First-principles data

According to ωB97M-V//ωB97X-D3(BJ), the reactant complex of the gas-phase ligand exchange MoH3Cl + SiH4 → MoH4 + SiH3Cl (triplet) (remark: not checked against measurements) has a ΔH_298 with respect to the isolated reactants of -56.4 kJ mol⁻¹.
According to r2SCAN+rVV10, a gain peak (mostly the O-H stretch of OH bonded to Hf and Mo) in the infrared difference spectrum (after less before, reacting groups only, field normal to the surface, 20 cm-1 line width) of the step O-MoF5* + H2O → O-MoF4(OH)* + HF (earlier: MoF6 binds at O-H and loses F as HF) on hydroxylated m-HfO2(-111) (2.3 terminal OH and 2.3 μ-OH per nm²) (1.3 nm² cell) (remark: not checked against measurements; other bonds also changed, which the equation doesn't show; the product may have lower forms) has an integrated absorption intensity A gained per cell, as for one IR line of equal height of 27 km/mol.
According to PBEsol on HSE06 geometries, interstitial H (charge -1; 2.3 Å into the Al0.25Ga0.75N from the interface at the Ga face (0001) of GaN; nearest its centre are H at 0.0 Å, Al at 1.8 Å and Ga at 1.8 Å) in a stack of pseudomorphic Al0.25Ga0.75N layer on a GaN(0001) substrate (remark: atoms' shifts narrowly missed their lab check; one small model of the interface; the alloy is an ordered stand-in) has a defect-induced initial-state Al 2p core-level shift for one atom 2.7 Å from the defect center of -0.29 eV, a defect-induced Ga 2p XPS binding energy shift in the initial-state approximation, averaged over 3 atoms located 3.7 Å from the center of the defect of -0.42 eV and a defect-induced initial-state Ga 2p core-level shift for one atom 3.8 Å from the defect center of -0.42 eV.
According to G0W0@ωB97X-D3(BJ)//ωB97X-D3(BJ), gaseous SiMe(SiH3) (name: methyl(silyl)silicon) (remark: not checked against measurements) has a binding energy of occupied level 7, counted from the highest, with levels of like energy grouped of 22.8 eV.
According to RPBE//rev-vdW-DF2, the reaction Rh(EtCp)(CO)2* → Rh(cyclo[C(CHCH3)CHCHCHCH])(CO)2* + H* on Rh(111) precovered with 10.2 H per nm² (1.57 nm² cell) has a transition-state energy relative to the adsorbed reactant of 1.01 eV, a transition-state level on the energy profile, with the gas-phase reactant as zero of -0.08 eV and a transition-state destabilization relative to the clean surface, both energies referenced to the gas (positive = less stable) of 0.44 eV.
At the r2SCAN on HSE06 geometries level, S incorporated on the O sublattice in baddeleyite (zirconium dioxide) (charge +3, spin 1/2, on the O site with 3 Zr at a mean 2.09 Å, about C1 symmetry, nucleus: S with 1 O at 1.64 Å and 4 Zr at 2.52 to 3.09 Å, part of the defect and with the most spin) (remark: this charge is never the stable one; the isotropic part lacks core polarization) shows an isotropic hyperfine parameter a for ³³S of 120 MHz and a uniaxial hyperfine constant (A∥ − a)/2 of sulfur-33 of 56.3 MHz.
According to HSE06 ΔSCF on r2SCAN+rVV10 geometries, an O atom (in a molecule with no bond to the surface; bonded to H and C; donating an H bond to O) of intact adsorbed EtCOOH on (OH + H)/Si(100)-(2×1) (one pair per dimer, all OH on one side of the row) (coverage 0.85 per nm²) (remark: the surface is metastable, as it has a lower form; at best metastable, as a reacted form is lower) has an O 1s binding energy (referenced to the vacuum level of the adsorbate-free surface, calibrated to one measured line) of 538.08 eV.
At the hybrid DFT (HSE06) level, Fe at an interstitial site in alpha-aluminum oxide (in its lowest form at each charge) (remark: the supercell may bias an open shell's anisotropy; not checked against measurements) shows a dΔE_f/dε for (001) in-plane biaxial strain (positive in tension), q = +1, εF = 0 at the VBM of -132 meV/% and a strain coefficient of the formation energy for uniaxial stress along [100], tension positive, charge state q = +1, EF = VBM of -46 meV/%.
At the transition-state theory on RPBE//r2SCAN+rVV10 level, the reaction BH* → B* + H* (decomposition of an adsorbed fragment; the group's H moves to a surface Si atom that is two bonds from its site) bridging the two atoms of one dimer (Si and Si) on otherwise clean Si0.5Ge0.5(001)-2×1 with its in-plane lattice constant fixed to that of Si (strain −2.0%) (2.36 nm² cell) (remark: r2SCAN+rVV10 missed its lab check on barriers; may be too high, as neighbouring dimers tilt alike at a saddle; one random arrangement of the alloy) shows a log₁₀ of the first-order rate constant for barrier crossing at 400 °C, in s⁻¹ of 2.5, a log₁₀ of the first-order rate constant for barrier crossing at 600 °C, in s⁻¹ of 5.0, a log₁₀ of the first-order rate constant for barrier crossing at 800 °C, in s⁻¹ of 6.5 and a log₁₀ of the first-order rate constant for barrier crossing at 1000 °C, in s⁻¹ of 7.6.
According to BEEF-vdW on rescaled rev-vdW-DF2 geometries, hydrogen in-diffusion at the Mo/Si-terminated tetragonal MoSi2(110) surface (the most weakly bound atom of an adsorbed layer of 9.3 H atoms/nm² (5 per cell), with the others left on the surface, from its most stable site up to 2.15 Å deep to that 2.15 to 4.3 Å deep) (remark: not checked against measurements) has an overall classical barrier height (ZPE excluded) of 0.60 eV.
According to DFT (r2SCAN), an O atom (bonded to 2 In and 3 Zn at 2.10 to 2.41 Å) in In-Zn-O in the amorphous phase (In:Zn at. ratio 1:5) (defect-free, quenched sample 6) (remark: such values missed their lab check; a learned potential made the glass) has a C_Q(¹⁷O) of 1.48 MHz and an EFG asymmetry parameter η of 0.59.
According to HSE06 on r2SCAN+rVV10 geometries, monoclinic (P21/c) Hf0.5Zr0.5O2 with Ti on 12.5% of the cation sites (clamped to the polar phase's (001) plane at -2% biaxial strain, in its own lowest orientation, one quasi-random Hf14Zr14Ti4O64 cell) (remark: not checked against measurements) has a ΔE_HOMO relative to the polar Pca2_1 film, aligned at the anions of -0.05 eV and a conduction-band-minimum shift from the polar Pca21 film's value, anion-aligned of 0.02 eV.